First-principles data

* hydroxylated α-cristobalite SiO2(101) (single silanols, 4.9 OH/nm²), band of the Si-O stretch of OH bonded to Mg and Si (one mode per cell) at the reacting site after the step Mg-O-H* + Hf(NMe2)4 → Mg-O-Hf(NMe2)3* + HNMe2 (earlier: MgCp2 binds at O-H and loses Cp as CpH, then H2O replaces the grafted group's Cp with OH, releasing CpH), cell covering 1.6 square nanometres: rev-vdW-DF2 (remark: the product may have lower forms) mean length of the bonds involved in the stretch 1.683 Å